DFT results

formula & space group & functional & interband contribution to ε$_{2}$ at 3 eV & interband contribution to ε$_{2}$ at 5 eV \\
\hline
Ag$_{3}$Pd & Pmmn & r2SCAN & 7.9 & 4.0 \\